Calculated properties

With HSE06 on r2SCAN geometries, we obtain for a Zn atom (bonded to 4 O at 1.98 to 2.04 Å) (the lower in coupling of 2 such) in non-crystalline Ga-Zn oxide of metal composition Ga:Zn = 1:5 (quenched sample no. 6, free of defects) (remark: such values missed their lab check; a learned potential made the glass) a ⁶⁷Zn quadrupole coupling C_Q (eQV_zz/h) of 22.2 MHz.
With HSE06 on r2SCAN geometries, we obtain for a Zn atom (bonded to 4 O; 3.65 Å from the defect) at an O vacancy (charge 0; the missing O was bonded to 4 In; nearest metals In at 1.4 Å, In at 2.0 Å, In at 2.4 Å, In at 2.5 Å and Zn at 3.3 Å) in amorphous In-Zn oxide (In:Zn = 1:1) (remark: such values missed their lab check; a learned potential made the glass) a ⁶⁷Zn quadrupole coupling C_Q (eQV_zz/h) of -21.9 MHz.
Calculations on a Zn atom (bonded to 4 O; 2.67 Å from the defect) at interstitial H (charge -1; as H on metal; nearest metals Ga at 1.7 Å, Zn at 1.7 Å, Zn at 2.7 Å, Ga at 3.3 Å and Ga at 3.3 Å) in amorphous InGaZnO4 with HSE06 on r2SCAN geometries (remark: such values missed their lab check; a learned potential made the glass; usually not the lowest form at this charge; includes a lasting rearrangement of the glass) yield a ⁶⁷Zn quadrupole coupling C_Q (eQV_zz/h) of -20.5 MHz.
Calculations on a Zn atom (bonded to 4 O; 3.60 Å from the defect) at an O vacancy with one H 2.4 Å away (charge -1; as H on metal; the missing O was bonded to 1 Ga and 3 Zn; the metals nearest to the vacant site are Zn at 1.6 Å, Ga at 1.8 Å, Zn at 2.0 Å, Zn at 2.5 Å and Zn at 3.5 Å) in amorphous Ga-Zn oxide (Ga:Zn = 1:2) with LAK on r2SCAN geometries (remark: such values missed their lab check; a learned potential made the glass; metals trap two of the electrons, and in HSE06 such forms are almost never as stable as charge +1) yield a ⁶⁷Zn quadrupole coupling C_Q (eQV_zz/h) of 47.4 MHz.